Calculations on an O atom (bonded to 1 In, 1 Ga and 1 Zn; 3.08 Å from the defect) at an O vacancy holding one H (charge +1; as H on metal; the missing O was bonded to 1 In, 1 Ga and 2 Zn; nearest metals Ga at 1.9 Å, In at 2.2 Å, Zn at 2.3 Å, Zn at 2.5 Å and Zn at 3.6 Å) in amorphous InGaZnO4 generated with a cooling rate of 270 K/ps with HSE06 on r²SCAN geometries (remark: such values missed their lab check; a learned potential made the glass; includes a lasting rearrangement of the glass; the sign means little, as η is near 1) yield an oxygen-17 quadrupolar coupling C_Q of 3.98 MHz.